Calculated properties

## ZrCo2Si5 (space group Cmmm, orthorhombic)
DFT (PBE) results
largest atomic magnetic moment: 0.50 μ_B
magnetisation μ0M: 0.05 T
absolute value of the spin polarization at EF: 26 %
lowest energy among non-FM spin configurations, referenced to FM: 0.0 meV per magnetic atom

## Ti2VO5 (space group Cmcm)
r2SCAN+U results
largest atomic magnetic moment: 1.80 μ_B
magnetisation μ0M: 0.38 T
absolute value of the spin polarization at EF: 100 %
lowest energy among non-FM spin configurations, referenced to FM: 26 meV per magnetic atom

## Sr2CoMnO6 (space group Fm-3m, cubic)
r2SCAN+U results
largest atomic magnetic moment: 2.77 μ_B
magnetisation μ0M: 0.73 T
absolute value of the spin polarization at EF: 34 %
lowest energy among non-FM spin configurations, referenced to FM: 24 meV per magnetic atom

## Mn2O4H (space group P2/m, monoclinic)
r2SCAN+U results
largest atomic magnetic moment: 3.27 μ_B
magnetisation μ0M: 0.00 T
lowest energy among non-FM spin configurations, referenced to FM: -18.1 meV per magnetic atom

## Li5Mn2BiP2 (space group I4/mmm, tetragonal)
r2SCAN+rVV10 results
largest atomic magnetic moment: 3.89 μ_B
magnetisation μ0M: 0.00 T
absolute value of the spin polarization at EF: 0.0 %
lowest energy among non-FM spin configurations, referenced to FM: -433 meV per magnetic atom

## KBaNiO3 (space group P2_1/m, monoclinic)
r2SCAN+U results
largest atomic magnetic moment: 1.79 μ_B
magnetisation μ0M: 0.00 T
lowest energy among non-FM spin configurations, referenced to FM: -225 meV per magnetic atom

## MgCoMnO4 (space group Imma, orthorhombic)
r2SCAN+U results
largest atomic magnetic moment: 2.67 μ_B
magnetisation μ0M: 0.00 T
lowest energy among non-FM spin configurations, referenced to FM: -34 meV per magnetic atom

## CaYAs (space group Pnma, orthorhombic)
DFT (PBE) results
largest atomic magnetic moment: 0.51 μ_B
magnetisation μ0M: 0.28 T
absolute value of the spin polarization at EF: 44 %
lowest energy among non-FM spin configurations, referenced to FM: 33 meV per magnetic atom

## FeReO5 (space group P4/n, tetragonal)
r2SCAN meta-GGA results
largest atomic magnetic moment: 3.62 μ_B
magnetisation μ0M: 0.00 T
lowest energy among non-FM spin configurations, referenced to FM: -151 meV per magnetic atom

## K4Fe3RuO8 (space group P-4, tetragonal)
r2SCAN meta-GGA results
largest atomic magnetic moment: 3.52 μ_B
magnetisation μ0M: 0.00 T

## ordered Rb0.5Li0.5MnP (space group P-3m1, trigonal)
r2SCAN+rVV10 results
largest atomic magnetic moment: 3.82 μ_B
magnetisation μ0M: 0.00 T
lowest energy among non-FM spin configurations, referenced to FM: -367 meV per magnetic atom

## CuVF7 (space group Imma)
r2SCAN+U results
largest atomic magnetic moment: 0.76 μ_B
magnetisation μ0M: 0.00 T
lowest energy among non-FM spin configurations, referenced to FM: -28.7 meV per magnetic atom

## BaFe2Ge2 (space group I4/mmm, tetragonal)
r2SCAN meta-GGA results
largest atomic magnetic moment: 2.77 μ_B
magnetisation μ0M: 0.00 T
absolute value of the spin polarization at EF: 0.0 %
lowest energy among non-FM spin configurations, referenced to FM: -97 meV per magnetic atom

## KNiMnS2 (space group P4/nmm, tetragonal)
r2SCAN meta-GGA results
remark: the magnetic order is undecided
largest atomic magnetic moment: 3.61 μ_B
magnetisation μ0M: 0.16 T
absolute value of the spin polarization at EF: 48 %
lowest energy among non-FM spin configurations, referenced to FM: -139 meV per magnetic atom

## Ba2CrRuO6 (space group P-6m2, hexagonal)
r2SCAN+U results
largest atomic magnetic moment: 2.21 μ_B
magnetisation μ0M: 0.00 T

## Mn2O(CN2) (space group C2)
r2SCAN meta-GGA results
largest atomic magnetic moment: 3.99 μ_B
magnetisation μ0M: 0.00 T
lowest energy among non-FM spin configurations, referenced to FM: -158.2 meV per magnetic atom